formula, space group, functional, electronic DOS at the Fermi energy [per eV per atom]
La₂Cu₃Ge, "Fmmm, no. 69", DFT-r2SCAN, 0.63
BaMgAlSn₂, "I4̄m2, no. 119", DFT-r2SCAN, 0.41
SrY2Ag2, P4/mbm, DFT-r2SCAN, 1.04
Ag₈In₄Ga, "Pmm2, no. 25", DFT-r2SCAN, 0.32
LaNi₂Al, "R3̄m, no. 166", DFT-r2SCAN, 0.65
Mg₆ZnGa₅, "Cmmm, no. 65", DFT-r2SCAN, 0.33
Mg₂CuIn₃, "Cmcm, no. 63", DFT-r2SCAN, 0.32
Ba₂Ca₄Bi₃F₂, "I4/mmm, no. 139", r2SCAN+rVV10, 0.33
Y₂Pd₄ZnAl₃, "P4̄m2, no. 115", DFT-r2SCAN, 0.64
Hg₂In₂ClF, "Pmc2₁, no. 26", r2SCAN+rVV10, 0.077
Ti3NbPt12, P4/mmm, DFT-r2SCAN, 0.54
Sr₂Sc₂Bi₂As, "I4/mmm, no. 139", r2SCAN+rVV10, 0.74